Simulation summary

| crystal | case | method | result |
|---|---|---|---|
| first transition state in the aqueous cleavage of the Si-O bond of Si(OH)3-OH by H2F3⁻ | 3 further explicit waters, etchant at 1 mol/L, associative path; at this point: Si-F forms and H transfer | B3LYP-D4/C-PCM | Si(central)–O(leaving) bond length 1.701 Å; abs(ν_imag) 183 cm^-1; length of the partially formed Si-F bond 2.198 Å; ∠(forming bond, bond to LG) 174 degrees |
| second transition state in the aqueous cleavage of the Si-O bond of Si(OH)2F-OSiH3 (a cluster model of SiO2) by acid hydrolysis with H3O⁺ | 6 further explicit waters, etchant at 1 mol/L, associative path; at this point: H transfer | B3LYP-D4/C-PCM | Si(central)–O(leaving) bond length 1.751 Å; abs(ν_imag) 492 cm^-1 |
| second intermediate in the aqueous cleavage of the Si-O bond of SiF3-OSi(OH)3 (a cluster model of SiO2) by water (helped by NH3) | 3 further explicit waters, etchant at 1 mol/L, associative path; at this point: adduct | B3LYP-D4/C-PCM | Si(central)–O(leaving) bond length 1.645 Å |
| second transition state in the aqueous cleavage of the Si-O bond of Si(OH)2-O in the ring Si(OH)2O(Si(OH)2O)3 (a cluster model of SiO2) by HF with H3O⁺ | 3 further explicit waters, etchant at 1 mol/L, its parts already together, associative path; at this point: H transfer | B3LYP-D4/C-PCM | Si(central)–O(leaving) bond length 1.694 Å; abs(ν_imag) 425 cm^-1 |
| first transition state in the aqueous cleavage of the Si-O bond of Si(OH)3-OSi(OH)3 (a cluster model of SiO2) by acid hydrolysis with H3O⁺ | 4 further explicit waters, etchant at 1 mol/L, associative path; at this point: Si-O forms | B3LYP-D4/C-PCM | Si(central)–O(leaving) bond length 1.625 Å; abs(ν_imag) 174 cm^-1; length of the partially formed Si-O bond 2.294 Å; ∠(forming bond, bond to LG) 84 degrees |
| the first intermediate in the aqueous cleavage of the Si-O bond of SiF3-OSi(OH)3 (a cluster model of SiO2) by HF2⁻ | 3 further explicit waters, etchant at 1 mol/L, associative path; at this point: adduct | B3LYP-D4/C-PCM | Si(central)–O(leaving) bond length 1.637 Å |
| the first intermediate in the aqueous cleavage of the Si-O bond of Si(OH)2-O in the ring Si(OH)2O(SiH2O)3 (a cluster model of SiO2) by water (helped by H3PO4) | 3 further explicit waters, etchant at 1 mol/L, associative path; at this point: adduct | B3LYP-D4/C-PCM | Si(central)–O(leaving) bond length 1.735 Å |
| transition state in the aqueous cleavage of the Si-O bond of Si(CH3)3-OSi(OH)3 (a cluster model of a silylated oxide or low-k film) by acid hydrolysis with H3O⁺ | 3 further explicit waters, etchant at 1 mol/L, direct path with no adduct; at this point: Si-O forms, Si-O breaks and H transfer | B3LYP-D4/C-PCM | Si(central)–O(leaving) bond length 1.891 Å; abs(ν_imag) 86 cm^-1; length of the partially formed Si-O bond 2.371 Å; ∠(forming bond, bond to LG) 178 degrees |